DFT results

compound, space group, system, functional, remark, result
monoclinic HfO2, P2_1/c, "Lu_Hf–Cu_i complex, charge +1, spin 1/2, about C1 symmetry, nucleus: O with 1 Cu at 1.90 Å, 2 Hf at 2.13 to 2.15 Å and 1 Lu at 2.28 Å, 1.9 Å from the atom with the most spin", HSE06 hybrid DFT, -, isotropic ¹⁷O hyperfine coupling a -30.9 MHz; axial ¹⁷O hyperfine coupling b (A∥ = a + 2b) -16.5 MHz; quadrupole coupling eQVzz/h of ¹⁷O -3.81 MHz; field-gradient asymmetry η 0.89; net spin on the atom (in its Voronoi cell) 0.090 electrons; net s spin on the atom (in its PAW sphere) 0.004 electrons
B1 MgO, -, "Li_Mg–N_O complex, charge 0, spin 1, about C2v symmetry, nucleus: O with 6 Mg at 2.09 to 2.13 Å, 2.96 Å from the atom with the most spin, mean of 4 alike", PBEsol on HSE06 geometries, -, isotropic ¹⁷O hyperfine coupling a -1.45 MHz; axial ¹⁷O hyperfine coupling b (A∥ = a + 2b) -3.50 MHz; net spin on the atom (in its Voronoi cell) 0.040 electrons
theta-Al2O3, C2/m, "Mg_Al–V_O complex, charge 0, spin 1/2, on the O site with 3 Al at a mean 1.83 Å and the Al site with 6 O at a mean 1.93 Å, about C1 symmetry, nucleus: O with 3 Al at 1.77 to 1.85 Å, 3.42 Å from the atom with the most spin", HSE06 hybrid DFT, this charge is never the stable one, isotropic ¹⁷O hyperfine coupling a -16.8 MHz; axial ¹⁷O hyperfine coupling b (A∥ = a + 2b) -2.78 MHz; quadrupole coupling eQVzz/h of ¹⁷O 4.27 MHz; field-gradient asymmetry η 0.36; net spin on the atom (in its Voronoi cell) 0.026 electrons; net s spin on the atom (in its PAW sphere) 0.002 electrons
HfZrO4, Pc, "C on O's site next to La on Zr's site, polar orthorhombic phase, Hf and Zr in alternate (001) planes, charge 0, spin 1/2, on the O site with 1 Hf and 2 Zr at a mean 2.11 Å, about C1 symmetry, nucleus: O with 2 Zr at 2.00 to 2.20 Å and 1 Hf at 2.10 Å, 2.85 Å from the atom with the most spin", r2SCAN on HSE06 geometries, in a test radical the isotropic part was over 25% off the all-electron value, isotropic ¹⁷O hyperfine coupling a -11.0 MHz; axial ¹⁷O hyperfine coupling b (A∥ = a + 2b) -3.57 MHz
monoclinic ZrO2, P21/c, "Y on Zr's site next to Y on Zr's site, charge -1, spin 1/2, about C1 symmetry, nucleus: O with 1 Zr at 2.12 Å and 2 Y at 2.27 to 2.34 Å, with the most spin", PBEsol on HSE06 geometries, this charge is never the stable one, isotropic ¹⁷O hyperfine coupling a -17.7 MHz; axial ¹⁷O hyperfine coupling b (A∥ = a + 2b) -77.9 MHz; quadrupole coupling eQVzz/h of ¹⁷O -9.33 MHz; net spin on the atom (in its Voronoi cell) 0.542 electrons
cassiterite (SnO2), -, "Ag_Sn, charge 0, spin 1/2, about C2h symmetry, nucleus: O with 2 Sn at 2.02 Å and 1 Ag at 2.17 Å, 2.17 Å from the atom with the most spin, mean of 2 alike", DD-PBE0 on HSE06 geometries, -, isotropic ¹⁷O hyperfine coupling a -74.5 MHz; axial ¹⁷O hyperfine coupling b (A∥ = a + 2b) -38.4 MHz; quadrupole coupling eQVzz/h of ¹⁷O 7.90 MHz; net spin on the atom (in its Voronoi cell) 0.234 electrons
β-Ga2O3, C2/m, "C_O–Ca_Ga complex, charge 0, spin 1/2, on the O site with 3 Ga at a mean 1.91 Å and the Ga site with 6 O at a mean 2.00 Å, about C1 symmetry, nucleus: O with 3 Ga at 1.83 to 1.99 Å, 2.71 Å from the atom with the most spin", HSE06 hybrid DFT, -, isotropic ¹⁷O hyperfine coupling a -23.5 MHz; axial ¹⁷O hyperfine coupling b (A∥ = a + 2b) -4.75 MHz; quadrupole coupling eQVzz/h of ¹⁷O 4.75 MHz; field-gradient asymmetry η 0.84; net spin on the atom (in its Voronoi cell) 0.029 electrons; net s spin on the atom (in its PAW sphere) 0.003 electrons
wurtzite ZnO, -, "Os_Zn, charge +1, spin 3/2, about Cs symmetry, nucleus: O with 3 Zn at 1.95 to 1.97 Å and 1 Os at 2.25 Å, 2.25 Å from the atom with the most spin", PBEsol on HSE06 geometries, the ground state is unsure, isotropic ¹⁷O hyperfine coupling a -41.6 MHz; axial ¹⁷O hyperfine coupling b (A∥ = a + 2b) -4.45 MHz; quadrupole coupling eQVzz/h of ¹⁷O 1.85 MHz; net spin on the atom (in its Voronoi cell) 0.172 electrons
tetragonal SrTiO3, -, "Zn_Ti, charge -1, spin 1/2, about C1 symmetry, nucleus: O with 1 Ti at 1.96 Å, 1 Zn at 2.15 Å and 3 Sr at 2.51 to 3.01 Å, with the most spin", HSE06 hybrid DFT, this charge is never the stable one; some of the distortion may be the host's own, isotropic ¹⁷O hyperfine coupling a -38.7 MHz; axial ¹⁷O hyperfine coupling b (A∥ = a + 2b) -82.3 MHz; quadrupole coupling eQVzz/h of ¹⁷O -10.0 MHz; field-gradient asymmetry η 0.20; net spin on the atom (in its Voronoi cell) 0.525 electrons; net s spin on the atom (in its PAW sphere) 0.009 electrons
Si2N2O, Cmc2_1, "C_N–O_N complex, charge +1, spin 1/2, about C1 symmetry, nucleus: O with 2 Si at 1.61 to 1.63 Å, 2.76 Å from the atom with the most spin", PBEsol on HSE06 geometries, -, isotropic ¹⁷O hyperfine coupling a -16.4 MHz; axial ¹⁷O hyperfine coupling b (A∥ = a + 2b) -4.04 MHz; quadrupole coupling eQVzz/h of ¹⁷O -4.81 MHz; net spin on the atom (in its Voronoi cell) 0.027 electrons
rutile GeO2, -, "Pd_Ge, charge -1, spin 1/2, about C2h symmetry, nucleus: O with 3 Ge at 1.84 to 1.90 Å, 4.4 Å from the atom with the most spin, mean of 2 alike", HSE06 hybrid DFT, -, isotropic ¹⁷O hyperfine coupling a -19.1 MHz; axial ¹⁷O hyperfine coupling b (A∥ = a + 2b) -1.89 MHz; quadrupole coupling eQVzz/h of ¹⁷O 7.57 MHz; field-gradient asymmetry η 0.07; net spin on the atom (in its Voronoi cell) 0.012 electrons; net s spin on the atom (in its PAW sphere) 0.002 electrons
cubic Y2O3, Ia-3, "N on O's site next to N on O's site, charge -1, spin 1/2, about C2 symmetry, nucleus: O with 4 Y at 2.25 to 2.37 Å, 2.97 Å from the atom with the most spin, mean of 2 alike", HSE06 hybrid DFT, this charge is never the stable one, isotropic ¹⁷O hyperfine coupling a -1.22 MHz; axial ¹⁷O hyperfine coupling b (A∥ = a + 2b) -1.31 MHz; quadrupole coupling eQVzz/h of ¹⁷O -0.67 MHz; field-gradient asymmetry η 0.74; net spin on the atom (in its Voronoi cell) 0.007 electrons; net p spin on the atom (in its PAW sphere) 0.005 electrons
InGaZnO4, P2/m, "Li on Zn's site next to Zn on Ga's site, Ga and Zn ordered in rows, charge +1, spin 3/2, about C1 symmetry, nucleus: O with 1 Ga at 1.91 Å, 1 Li at 1.97 Å and 1 Zn at 2.03 Å, with the most spin", DD-PBE0 on HSE06 geometries, -, isotropic ¹⁷O hyperfine coupling a -16.5 MHz; axial ¹⁷O hyperfine coupling b (A∥ = a + 2b) -42.1 MHz; quadrupole coupling eQVzz/h of ¹⁷O -13.7 MHz; net spin on the atom (in its Voronoi cell) 0.836 electrons
ZrSiO4, I4_1/amd, "P_Si–H_i complex, charge -1, spin 1/2, about C1 symmetry, nucleus: O with 1 P at 1.58 Å and 2 Zr at 2.25 to 2.36 Å, 2.36 Å from the atom with the most spin", HSE06 hybrid DFT, this charge is never the stable one, isotropic ¹⁷O hyperfine coupling a 4.39 MHz; axial ¹⁷O hyperfine coupling b (A∥ = a + 2b) -1.42 MHz; quadrupole coupling eQVzz/h of ¹⁷O -6.06 MHz; field-gradient asymmetry η 0.42; net spin on the atom (in its Voronoi cell) 0.036 electrons; net s spin on the atom (in its PAW sphere) -0.001 electrons
hexagonal La2O3, P-3m1, "Si_La–V_La complex, charge -1, spin 1/2, about C1 symmetry, nucleus: O with 1 O at 2.40 Å and 4 La at 2.40 to 2.51 Å, 2.4 Å from the atom with the most spin", DD-PBE0 on HSE06 geometries, this charge is never the stable one, isotropic ¹⁷O hyperfine coupling a -42.1 MHz; axial ¹⁷O hyperfine coupling b (A∥ = a + 2b) -40.8 MHz; quadrupole coupling eQVzz/h of ¹⁷O -4.20 MHz; net spin on the atom (in its Voronoi cell) 0.250 electrons
α-quartz SiO2, P3_221, "Hf_Si–Zr_Si complex, charge -1, spin 1/2, about C1 symmetry, nucleus: O with 1 Hf at 1.92 Å and 1 Zr at 1.98 Å, 1.98 Å from the atom with the most spin", DD-PBE0 on HSE06 geometries, "a lower, rearranged state exists", isotropic ¹⁷O hyperfine coupling a -3.78 MHz; axial ¹⁷O hyperfine coupling b (A∥ = a + 2b) -10.6 MHz; net spin on the atom (in its Voronoi cell) 0.083 electrons